Calculated properties

At the r2SCAN meta-GGA level, In7GaAl8As16 (P-4) shows a mean atomic volume of 25.1 Å³/atom.

According to r2SCAN+rVV10, KPb5GaO12 (C2/m) has a mean atomic volume of 15.1 Å³/atom.

At the r2SCAN+rVV10 level, Na2Si4O9 (P-1) shows a mean atomic volume of 13.5 Å³/atom.

At the r2SCAN+rVV10 level, K12Cd6Te11 (Cm) shows a mean atomic volume of 37.9 Å³/atom.

At the r2SCAN+rVV10 level, LiAg2SbS4 (Pmn2_1) shows a mean atomic volume of 23.0 Å³/atom.

At the r2SCAN meta-GGA level, CsTa8Si2Te8 (C222) shows a mean atomic volume of 28.6 Å³/atom.

At the HSE06 hybrid DFT level, Sr2Be2O3Te (P-6) shows a mean atomic volume of 19.1 Å³/atom.

At the r2SCAN+rVV10 level, ZrTe2 (P-3c1) shows a mean atomic volume of 32.8 Å³/atom.